Task: estimate the PBEsol result for tetragonal (P42/nmc) ZrO2 with Fe on 6.25% of the cation sites and compensating vacancies on 1.56% of the O sites (stress-free, one quasi-random Zr30Fe2O63 cell) (remark: not checked against measurements).
Answer: pseudocubic lattice parameter, shortest axis 5.066 Å, intermediate pseudocubic lattice parameter 5.068 Å and longest cell edge in the pseudocubic setting 5.166 Å

Task: estimate the r2SCAN+rVV10 result for the reaction O-H* + Ti(NMe2)4 → O-Ti(NMe2)3* + HNMe2 (Ti(NMe2)4 = tetrakis(dimethylamido)titanium) on amorphous HfO2 with 6.7 OH per nm² (1.19 nm² cell) (remark: this method missed its lab check on barriers; includes a rearrangement of the surface; one patch of a glass that a learned potential made; other bonds change too).
Answer: energy barrier with respect to the adsorbed state 0.11 eV

Q: What does PBEsol on r2SCAN+rVV10 geometries give for Er dopant on the Hf site at the 180° (010) domain wall in orthorhombic Pca2_1 Hf0.5Zr0.5O2 (with the tetragonal pattern reversed and the polar layers in register, which is locally Pbca, cations ordered in planes that alternate along c, charge -1, defect at (0, 0, 0) of the non-polar parent's cell, one defect per 53 Å² of wall, wall moving with oxygen crossing the cation plane) (remark: not checked against measurements)?
A: The Eb of the pristine domain wall (same wall area) is 0.729 eV.

Task: estimate the r2SCAN-D4//PBE0-D3(BJ) result for the gas-phase reaction ReO3Et → ReO3H + C2H4 (remark: not checked against measurements).
Answer: one-step activation enthalpy at 298 K 241.9 kJ mol⁻¹

Task: estimate the r2SCAN result for the H_i-C_S complex in 2H-tungsten disulphide (2H polytype, at the measured lattice, charge -1, C3v symmetry).
Answer: bond length r(H–C) in the defect centre 1.089 Å and net spin magnetic moment 0 Bohr magnetons

Task: estimate the r2SCAN+rVV10 result for monoclinic (P21/c) Hf0.5Zr0.5O2 with La on 6.25% and Sc on 6.25% of cation sites and compensating vacancies on 3.12% of O sites (stress-free, one quasi-random Hf14Zr14La2Sc2O62 cell).
Answer: mean Born effective charge on La atoms 4.24 e, mean Born effective charge on Hf atoms 5.11 e, mean Born effective charge on Zr atoms 5.23 e, mean Born effective charge on Sc atoms 3.92 e and mean Born effective charge on O atoms -2.60 e

Q: What does r2SCAN+rVV10 give for monoclinic (P21/c) Hf0.5Zr0.5O2 with La on 12.5% and Ce on 6.25% of cation sites and compensating vacancies on 3.12% of O sites (stress-free, one quasi-random Hf13Zr13La4Ce2O62 cell) (remark: not checked against measurements)?
A: The theoretical Eg (counting any defect levels) is 2.24 eV.

Task: estimate the r2SCAN ΔSCF on r2SCAN+rVV10 geometries result for a Nb atom (in Cl4Nb; bonded to 4 Cl, and to 3 O of the surface) of reacted NbCl5 (split into Cl4Nb (on Al and O) and Cl (on Al)) on bare (0001) surface of α-Al2O3 (coverage 0.73 per nm²) (remark: its lab check passed, but had no case like this; its calibration, in a metal, may not carry over; other products may be lower; less sure, as electrons probably drifted into a level that the hole pulls down; less sure for a transition metal in a compound).
Answer: Nb 3d5/2 core-level binding energy (CLBE, from the surface's pre-adsorption vacuum level, aligned to one measured peak) 212.76 eV